tetragonal AgBiW₂O₈ (space group I4̄), neutral H interstitial (Hᵢ), supercell size: 24 atoms; DFT (LDA); cell spin magnetic moment: 0.999 μB; highest spin magnetic moment among all atomic sites: 0.667 μB